First-principles data

When CsGeB3O7 (Pna21) is calculated with r2SCAN, the elastic constant C11 is 63.4 GPa, the elastic constant C12 is 20.8 GPa, the elastic constant C13 is 22.7 GPa, the elastic constant C22 is 35.0 GPa, the elastic constant C23 is 17.1 GPa and the elastic constant C33 is 115 GPa.

When holes in AgCuHgGeS4 (I-4) is calculated with HSE06 + SOC, the maximum power factor per unit relaxation time (PF/τ) at 300 K is 17 ×10¹⁰ W/(m K² s), the maximum power factor per unit relaxation time (PF/τ) at 600 K is 47 ×10¹⁰ W/(m K² s) and the maximum power factor per unit relaxation time (PF/τ) at 900 K is 75 ×10¹⁰ W/(m K² s).

When electron transport in VAgRb2S4 (Fddd, No. 70) is calculated with r2SCAN + SOC (remark: The undoped crystal's own electrons and holes change the coefficient by 10 μV/K or more up to 10¹⁸ per cm³ at 900 K, and the second set's often at heavier doping and lower temperature too. Those values hang on the gap, and on giving electrons and holes the same relaxation time. r2SCAN usually makes a gap too narrow. HSE06 gives these bands a gap of 2.36 eV; The electrons are so heavy that they may hop rather than move in bands, which the calculation assumes), the 300 K Seebeck coefficient when doped to 1e+18 carriers per cubic centimeter is -701 μV K⁻¹, the 300 K Seebeck coefficient when doped to 1e+19 carriers per cubic centimeter is -503 μV K⁻¹, the 300 K Seebeck coefficient when doped to 1e+20 carriers per cubic centimeter is -308 μV K⁻¹ and the 300 K Seebeck coefficient when doped to 1e+21 carriers per cubic centimeter is -139 μV K⁻¹.

When Zr2As2O12S (Cc, No. 9) is calculated with r2SCAN, the wavenumber of the most intense infrared band is 839 1/cm, the infrared intensity IIR of the strongest IR-active phonon is 2075 km/mol, the total infrared absorption intensity is 19262 km/mol and the highest LO frequency of the IR-active modes is 1216 1/cm.

When Re2NiSr4O12 (R-3m, No. 166) is calculated with r2SCAN+U and HSE06 (remark: has imaginary modes), the electronic contribution to the dielectric constant is 4.52, the RI is 2.13, the optical anisotropy Δn is 0.019, the optical reflectivity at photon energies below Eg is 0.130, the electronic polarisability is 30.4 Å³ per formula unit and the highest LO frequency of the IR-active modes is 866 1/cm.

When Zr5Ge3 (P63/mcm, No. 193) is calculated with r2SCAN, the energy of the highest-frequency phonon mode is 37 meV.

When CuSr2O2F2 (I4/mmm, No. 139) (at T = 300 K) is calculated with r2SCAN, the third-order force as a percentage of the second-order force for classical thermal displacements is 20, the 100 × τ_4ph⁻¹/τ_total⁻¹ for heat-carrying modes is 7 and the percentage of κ_lat carried by phonon coherences is 4.

When Sr3WN4 (Pmn21) is calculated with r2SCAN, the elastic constant C11 is 113 GPa, the elastic constant C12 is 83.4 GPa, the elastic constant C13 is 64.5 GPa, the elastic constant C22 is 118 GPa, the elastic constant C23 is 62.9 GPa and the elastic constant C33 is 78.5 GPa.